According to r2SCAN on HSE06 geometries, W at the Hf position paired with Mg at the Hf position in monoclinic hafnium oxide (P21/c) (charge +1, spin 1/2, about C1 symmetry, nucleus: Hf with 7 O at 2.03 to 2.21 Å, 2.17 Å from the atom with the most spin) (remark: this charge is never the stable one; the isotropic part lacks core polarization) has a Hf-177 isotropic HFCC of -18.9 MHz and a ¹⁷⁷Hf dipolar HFC A_dip (A∥ = A_iso + 2A_dip) of -0.81 MHz.